DFT results

Formula, System, Theory, Remark, Hafnium 4f7/2 core-electron binding energy shift (ΔCEBE) from the same level in the substrate [eV]
amorphous HfO2 surface at a coverage of 6.7 OH per nm², "surface Hf atom (bonded to 6 O, and to N of the adsorbate; 3.0 Å below the adsorbate-free surface's top heavy atom) beside reacted Sn(NMe2)4 (turned into C8H25N4Sn (with H from the slab, on Hf and O)), coverage 0.84 per nm²", PBEsol ΔSCF on r2SCAN+rVV10 geometries, "its lab check passed, but had no case like this; one small patch, and a learned potential made the glass; other products may be lower; less sure for a transition metal in a compound", 0.34